First-principles data

HSE06 hybrid DFT gives a chlorine substitutional on oxygen complexed with interstitial oxygen (Cl_O–O_i) in α-Al2O3 (charge 0, spin 1/2, about C1 symmetry, nucleus: Cl with 4 Al at 2.16 to 2.31 Å, part of the defect, 3.12 Å from the atom with the most spin) (remark: this charge is never the stable one; the isotropic part lacks core polarization; in a test radical the isotropic part was over 25% off the all-electron value) a ³⁵Cl isotropic hyperfine coupling constant of -2.84 MHz and a b(³⁵Cl) (with A∥ = a + 2b) of 0.15 MHz.
PBEsol on HSE06 geometries gives Cl on C's site next to vanadium (V, which isn't a vacancy) on Si's site in 4H-SiC in P63mc (4H polytype, charge +1, spin 3/2, on the quasi-cubic site of C and the quasi-cubic site of Si, about Cs symmetry, nucleus: Cl with 3 Si at 2.24 to 2.55 Å and 1 V at 2.35 Å, part of the defect, 2.35 Å from the atom with the most spin) (remark: the isotropic part lacks core polarization; in a test radical the isotropic part was over 25% off the all-electron value) a ³⁵Cl isotropic hyperfine coupling constant of 33.3 MHz and a b(³⁵Cl) (with A∥ = a + 2b) of 0.47 MHz.